Simulation summary

C<sub>16</sub>H<sub>14</sub>O<sub>7</sub> in P-1 | r²SCAN+rVV10 | energy separation ΔE to the next valence band 0.02 eV
Li2 Mg1 O8 W2 in P-1 | HSE | theoretical electronic band gap 5.2 eV
C1 Mg1 Mn1 Ru2 in P4/mmm | r²SCAN | K<sub>0</sub> 185 GPa
Cr1 Ga3 Pd12 in P4/mmm | r²SCAN | nearest-neighbour bond length d(Pd–Ga) 2.71 Å | minimum Pd–Pd interatomic distance 2.73 Å | nearest-neighbour bond length d(Cr–Pd) 2.75 Å
P1 Sn5 Te4 in Imm2 | r²SCAN+rVV10 | imaginary dielectric function ε<sub>2</sub> (interband only) at 0.5 eV 26 | imaginary dielectric function ε<sub>2</sub> (interband only) at 0.75 eV 5.8 | imaginary dielectric function ε<sub>2</sub> (interband only) at 1 eV 9.0 | imaginary dielectric function ε<sub>2</sub> (interband only) at 1.25 eV 21 | imaginary dielectric function ε<sub>2</sub> (interband only) at 1.5 eV 47 | imaginary dielectric function ε<sub>2</sub> (interband only) at 2 eV 44
Cr8O21 in P-1 | r²SCAN+U | average volume of chromium atoms by Bader partitioning 7.3 Å3 | average volume of oxygen atoms by Bader partitioning 16.3 Å3
As1 Mg1 Pd5 in P4/mmm | r²SCAN | mean interband ε″ (800–2500 nm) 33
Mo1 N3 Y1 in C2/c | HSE | theoretical electronic band gap 3.0 eV
At1 Cs1 O8 S2 in C2/m | r²SCAN | theoretical E<sub>g</sub> (direct) 3.19 eV | theoretical band-gap energy (incl. SOC) 3.01 eV | theoretical direct band gap with SOC 3.20 eV
C<sub>12</sub>H<sub>17</sub>ClO<sub>3</sub> in P-1 | r²SCAN+rVV10 | electron density-of-states effective mass 12 m_0 | CB effective density of states at 300 K 1e+21 cm^-3 | spacing of the two lowest CBs 0.00 eV | hole eff. mass 30 m_0 | hole DOS mass m<sub>dh</sub> 19 m_0 | valence-band effective DOS at 300 K 2.1e+21 cm^-3
Ba3 O6 W1 in P1 | r²SCAN | average volume of barium atoms by Bader partitioning 22.9 Å3 | average volume of tungsten atoms by Bader partitioning 8.7 Å3 | average volume of oxygen atoms by Bader partitioning 14.2 Å3
ordered Mg<sub>0.5</sub>Zn<sub>0.5</sub>Zr in Cm | r²SCAN | unscreened Drude plasma frequency ħω_p 3.18 eV | minimum unscreened ħω_p over polarizations 2.92 eV | lowest volume plasmon energy E<sub>p</sub> 14.37 eV | −Re(ε)/Im(ε) at a wavelength of 633 nm 0.02 | opaque-surface solar absorptance α<sub>sol</sub> 41 % | visible light transmission (VLT) through a 10 nm film 21 %